According to vdW-DF-cx, ordered Ta0.5Nb1.5Au [Amm2, No. 38] has a ΔH_f of -0.13 eV per atom.
According to PBEsol+SOC, IrKS2 [R3m, No. 160] (+3% uniaxial strain along [0001], other dimensions held) (remark: without LO-TO splitting) has a highest-frequency Γ mode without LO–TO splitting of 335 1/cm.
At the r²SCAN level, Mn2Ge [P6_3/mmc, No. 194] (+0.5% biaxial strain in the (0001) plane) shows a DOS near E_F (about ±0.2 eV) of 0.527 states/eV per atom, a near-E_F spin polarization of -27.80 %, a largest on-site spin moment of 3.484 μB, an E(ε) − E(0) of 0.557 meV per atom and an average in-plane stress (σ_xx + σ_yy)/2 (tensile > 0) of 1.301 GPa.
At the r²SCAN level, ordered Ge0.75Si0.25 [R-3m, No. 166] shows a volume of 22.1 A^3/atom.
At the SG4 level, ordered Cd0.25Mg0.75Te [Pmm2, No. 25] (remark: without LO-TO splitting) shows a highest-frequency Γ mode without LO–TO splitting of 273 1/cm.
According to GGA-PBEsol, NiCo2Ru2 [P2/m, No. 10] (-1% biaxial strain in the (001) plane) has a calculated band-gap energy of 0.00 eV.
According to r²SCAN, Mg2CaSe3 [Immm, No. 71] has a volume of 22.4 A^3/atom.
At the GGA-PBEsol level, PtTiCaSrO6 [I-4, No. 82] (remark: doubtful: two programs disagree under PBEsol) shows a hole eff. mass (directional harmonic avg.) of 1.903 m₀.